DFT results

Cu4AuZn5 (P4/mmm) by DFT (r2SCAN) (remark: metallic, and in good metals electrons carry most of the heat) -> bulk modulus divided by modulus of rigidity 3.66, speed of longitudinal sound waves 4.33 km s⁻¹, transverse elastic wave velocity vt 1.94 km s⁻¹, average sound velocity 2.18 km s⁻¹, Debye temperature TD 276 K, minimum lattice contribution to the thermal conductivity 0.82 W m-1 K-1